crystal & space group & system & functional & remark & result \\
\hline
wurtzite GaN & P63mc & F on N's site, charge +2, no free-carrier scattering, 1e20 defects/cm³ & r²SCAN + T-matrix and Boltzmann transport & this method missed its lab check on dopants that give free carriers; the defect's scattering is probably a little low & mean phonon-defect scattering rate (1 THz) 0.059 ns⁻¹; mean phonon-defect scattering rate (1.5 THz) 0.35 ns⁻¹; mean phonon-defect scattering rate (2 THz) 1.5 ns⁻¹; mean phonon-defect scattering rate (3 THz) 44 ns⁻¹; mean phonon-defect scattering rate (4 THz) 82 ns⁻¹; mean phonon-defect scattering rate (6 THz) 71 ns⁻¹ \\
cubic diamond (C) & - & Nᵢ, charge -1, no free-carrier scattering, 1e20 defects/cm³ & HSE06 (partly with r²SCAN force constants) + T-matrix and Boltzmann transport & the same calculation in r2SCAN missed its lab check on dopants that give free carriers; from a small supercell, whose images affect the defect strongly & mean phonon-defect scattering rate (4 THz) 0.15 ns⁻¹; mean phonon-defect scattering rate (6 THz) 0.93 ns⁻¹; mean phonon-defect scattering rate (8 THz) 4.6 ns⁻¹; mean phonon-defect scattering rate (12 THz) 81 ns⁻¹; mean phonon-defect scattering rate (16 THz) 100 ns⁻¹; mean phonon-defect scattering rate (24 THz) 89 ns⁻¹ \\
wurtzite AlN & - & Se(N), charge -1, no free-carrier scattering, 1e20 defects/cm³ & PBEsol (partly with r²SCAN force constants) + T-matrix and Boltzmann transport & the same calculation in r2SCAN missed its lab check on dopants that give free carriers; the defect's scattering is probably a little low & mean phonon-defect scattering rate (2 THz) 2.2 ns⁻¹; mean phonon-defect scattering rate (3 THz) 26 ns⁻¹; mean phonon-defect scattering rate (4 THz) 330 ns⁻¹; mean phonon-defect scattering rate (6 THz) 140 ns⁻¹; mean phonon-defect scattering rate (8 THz) 190 ns⁻¹; mean phonon-defect scattering rate (12 THz) 190 ns⁻¹ \\
3C-SiC & - & Ag(C), charge +3, no free-carrier scattering, 1e20 defects/cm³ & r²SCAN + T-matrix and Boltzmann transport & this method missed its lab check on dopants that give free carriers; the defect's scattering is probably a little low & mean phonon-defect scattering rate (2 THz) 270 ns⁻¹; mean phonon-defect scattering rate (3 THz) 13 ns⁻¹; mean phonon-defect scattering rate (4 THz) 12 ns⁻¹; mean phonon-defect scattering rate (6 THz) 34 ns⁻¹; mean phonon-defect scattering rate (8 THz) 120 ns⁻¹; mean phonon-defect scattering rate (12 THz) 140 ns⁻¹ \\
diamond-cubic Ge & - & Br(Ge), charge +1, no free-carrier scattering, 1e20 defects/cm³ & HSE06 (partly with r²SCAN force constants) + T-matrix and Boltzmann transport & the same calculation in r2SCAN missed its lab check on dopants that give free carriers; rough, as its electronic state depends on the k-points; rough, as an atom is too loosely held to be harmonic & mean phonon-defect scattering rate (0.5 THz) 0.16 ns⁻¹; mean phonon-defect scattering rate (1 THz) 3.6 ns⁻¹; mean phonon-defect scattering rate (1.5 THz) 150 ns⁻¹; mean phonon-defect scattering rate (2 THz) 100 ns⁻¹; mean phonon-defect scattering rate (3 THz) 89 ns⁻¹; mean phonon-defect scattering rate (4 THz) 74 ns⁻¹ \\
ZB InP & - & Fᵢ, charge -1, no free-carrier scattering, 1e20 defects/cm³ & HSE06 (partly with r²SCAN force constants) + T-matrix and Boltzmann transport & the same calculation in r2SCAN missed its lab check on dopants that give free carriers; the defect's scattering is probably a little low & mean phonon-defect scattering rate (0.5 THz) 0.029 ns⁻¹; mean phonon-defect scattering rate (1 THz) 0.69 ns⁻¹; mean phonon-defect scattering rate (1.5 THz) 6.7 ns⁻¹; mean phonon-defect scattering rate (2 THz) 32 ns⁻¹; mean phonon-defect scattering rate (3 THz) 26 ns⁻¹ \\
α-Ga2O3 & R-3c & Ti on Ga's site, charge +1, no free-carrier scattering, 1e20 defects/cm³ & r²SCAN + T-matrix and Boltzmann transport & this method missed its lab check on dopants that give free carriers; the defect's scattering is probably a little low & mean phonon-defect scattering rate (1.5 THz) 0.23 ns⁻¹; mean phonon-defect scattering rate (2 THz) 0.92 ns⁻¹; mean phonon-defect scattering rate (3 THz) 8.0 ns⁻¹; mean phonon-defect scattering rate (4 THz) 33 ns⁻¹; mean phonon-defect scattering rate (6 THz) 24 ns⁻¹; mean phonon-defect scattering rate (8 THz) 69 ns⁻¹ \\
zinc-blende Ge₀.₅Si₀.₅ & - & Feᵢ, ordered model, neutral, 2 unpaired electrons, 1e20 defects/cm³ & PBEsol (partly with r²SCAN force constants) + T-matrix and Boltzmann transport & the same calculation in r2SCAN missed its lab check; leaves out scattering by the defect's spin or reorientation; from a small supercell, whose images affect the defect strongly; the real, disordered material conducts heat much less well & mean phonon-defect scattering rate (0.5 THz) 0.0097 ns⁻¹; mean phonon-defect scattering rate (1 THz) 0.18 ns⁻¹; mean phonon-defect scattering rate (1.5 THz) 1.3 ns⁻¹; mean phonon-defect scattering rate (2 THz) 9.4 ns⁻¹; mean phonon-defect scattering rate (3 THz) 37 ns⁻¹; mean phonon-defect scattering rate (4 THz) 43 ns⁻¹ \\